Computed values

At the PBEsol level, the (001) face of orthorhombic GdTiO3 (t_film = 8.0 Å) shows a mean NN distance of 1.990 Å, a slab thickness between the outermost nuclei of 7.045 Å and a shortest nearest-neighbor distance of 1.810 Å.
According to LDA, C_N (next to 1 Al and 3 Ga) in rhombohedral ordered Ga0.5Al0.5N (space group R3m) (sublattice concentration 1/16) has a substitutional energy of 4.50 eV.